Simulation summary

crystal	symmetry	case	method	remark	result
monoclinic NiAgZn₄ intermetallic	C2/m, monoclinic	(100) facet, 12.9 Å film	HSE06	-	average DOS within approximately ±0.2 eV of the Fermi level 0.197 states/eV per atom
rhombohedral BaPdAg₂ intermetallic	R-3m, rhombohedral	(11-20) facet, 9.3 Å film	r²SCAN	-	average DOS within approximately ±0.2 eV of the Fermi level 0.500 states/eV per atom
orthorhombic holmium nickel germanide (HoNiGe₂)	Cmcm, orthorhombic	-	LDA	-	average DOS within approximately ±0.2 eV of the Fermi level 4.499 states/eV per atom; spin polarization near E_F -91.31 %; largest atomic spin magnetic moment 3.540 μB
tetragonal YTiIr₂Al intermetallic	I-4m2, tetragonal	(100) facet, 4.0 Å film	r²SCAN	doubtful	average DOS within approximately ±0.2 eV of the Fermi level 0.701 states/eV per atom
hexagonal Hf₂AsP	P6₃/mmc, hexagonal	(11-20) facet, 5.5 Å film	HSE06	-	average DOS within approximately ±0.2 eV of the Fermi level 0.285 states/eV per atom
tetragonal iron rhodium selenide (FeRhSe₂)	P-4m2, tetragonal	isolated sheet, 3 layers	r²SCAN+rVV10	-	average DOS within approximately ±0.2 eV of the Fermi level 0.412 states/eV per atom
monoclinic titanium vanadium silicide (TiVSi₄)	C2/m, monoclinic	(001) facet, 21.2 Å film	PBEsol	-	average DOS within approximately ±0.2 eV of the Fermi level 0.427 states/eV per atom
La3AuZn2	-	(110) film, about 8 Å thick, with Cu for the outermost Au	HSE06	-	average DOS within approximately ±0.2 eV of the Fermi level 0.825 states/eV per atom
orthorhombic Mg₄La₂PtPd intermetallic	Amm2, orthorhombic	(010) facet, 6.4 Å film	HSE06	-	average DOS within approximately ±0.2 eV of the Fermi level 0.552 states/eV per atom
monoclinic Ta₅Mo₃ intermetallic	C2/m, monoclinic	-	HSE06	-	average DOS within approximately ±0.2 eV of the Fermi level 0.649 states/eV per atom
rhombohedral Ge₄C	R-3m, rhombohedral	(11-20) facet, 3.7 Å film	r²SCAN	-	average DOS within approximately ±0.2 eV of the Fermi level 0.528 states/eV per atom
tetragonal AgAl₃ intermetallic	P4/nmm, tetragonal	(110) facet, 8.1 Å film	r²SCAN+SOC	-	average DOS within approximately ±0.2 eV of the Fermi level 0.415 states/eV per atom
InGa3PSb3	P1	-	SCAN+rVV10	-	average DOS within approximately ±0.2 eV of the Fermi level 0.034 states/eV per atom
tetragonal barium palladium aluminum silicide (BaPdAlSi₂)	I-4m2, tetragonal	(100) facet, 8.6 Å film	r²SCAN+rVV10	-	average DOS within approximately ±0.2 eV of the Fermi level 0.377 states/eV per atom
tetragonal Y₅ScCu₄ intermetallic	P4/mmm, tetragonal	(110) facet, 7.3 Å film	HSE06	-	average DOS within approximately ±0.2 eV of the Fermi level 0.857 states/eV per atom
ErZn2	Imma	-	HSE06	-	average DOS within approximately ±0.2 eV of the Fermi level 0.456 states/eV per atom; spin polarization near E_F -8.07 %; largest atomic spin magnetic moment 3.051 μB
orthorhombic AgCuNiSn intermetallic	Ama2, orthorhombic	(010) facet, 8.9 Å film	HSEsol	doubtful	average DOS within approximately ±0.2 eV of the Fermi level 0.343 states/eV per atom
rhombohedral CoNiCu₂ intermetallic	R3m, rhombohedral	(11-20) facet, 5.0 Å film	HSE06	-	average DOS within approximately ±0.2 eV of the Fermi level 0.234 states/eV per atom; spin polarization near E_F 26.10 %; largest atomic spin magnetic moment 2.277 μB
Nb₂Ni₃Si Laves phase	-	(10-10) facet, 4.2 Å film	LDA	-	average DOS within approximately ±0.2 eV of the Fermi level 1.379 states/eV per atom
tetragonal Ta₂AuAl intermetallic	P4/mmm, tetragonal	(110) facet, 4.0 Å film	r²SCAN+rVV10	-	average DOS within approximately ±0.2 eV of the Fermi level 0.652 states/eV per atom
tetragonal Nb₂Cu intermetallic	I4/mcm, tetragonal	-	HSE06	-	average DOS within approximately ±0.2 eV of the Fermi level 0.631 states/eV per atom
B1 YSb	-	(001) facet, 12.2 Å film	PBEsol	-	average DOS within approximately ±0.2 eV of the Fermi level 0.134 states/eV per atom
orthorhombic Au₅Cu intermetallic	Amm2, orthorhombic	-	PBEsol	-	average DOS within approximately ±0.2 eV of the Fermi level 0.308 states/eV per atom
orthorhombic TiTa₅W₆ intermetallic	Immm, orthorhombic	(001) facet, 20.3 Å film	vdW-DF3-opt2	-	average DOS within approximately ±0.2 eV of the Fermi level 0.937 states/eV per atom
monoclinic TaNb₆Mo₂ intermetallic	C2/m, monoclinic	(100) facet, 4.9 Å film	PBEsol	-	average DOS within approximately ±0.2 eV of the Fermi level 0.909 states/eV per atom
tetragonal titanium vanadium nitride (TiVN)	P4/nmm, tetragonal	(100) facet, 6.0 Å film	r²SCAN	-	average DOS within approximately ±0.2 eV of the Fermi level 0.709 states/eV per atom
monoclinic Rh₃Pt₇ intermetallic	C2/m, monoclinic	(100) facet, 13.7 Å film	r²SCAN	-	average DOS within approximately ±0.2 eV of the Fermi level 1.749 states/eV per atom
Co2Cu2Al	I4/mmm	(001) surface, 7.1 Å film	LDA	-	average DOS within approximately ±0.2 eV of the Fermi level 1.233 states/eV per atom; spin polarization near E_F -66.90 %; largest atomic spin magnetic moment 0.651 μB; magnetocrystalline anisotropy energy (MAE, easy axis positive) -0.109 meV atom⁻¹; MAE per unit area of the film (positive for easy axis) -1.141 mJ/m²; element-resolved orbital moment for the most magnetic element 0.029 μB
hexagonal Ti₂PBi	P6₃/mmc, hexagonal	-	EV93	-	average DOS within approximately ±0.2 eV of the Fermi level 0.427 states/eV per atom
monoclinic tantalum tin platinum sulfide (TaSnPtS₆)	Cm, monoclinic	isolated sheet, 1 layer	optB86b-vdW	-	average DOS within approximately ±0.2 eV of the Fermi level 0.398 states/eV per atom
VSnS4	Imma	(110) surface, 9.8 Å film	LDA	-	average DOS within approximately ±0.2 eV of the Fermi level 0.371 states/eV per atom; largest atomic spin magnetic moment 1.118 μB
tetragonal BaAu₂InBi intermetallic	I-4m2, tetragonal	(100) facet, 9.4 Å film	HISS+SOC	-	average DOS within approximately ±0.2 eV of the Fermi level 0.376 states/eV per atom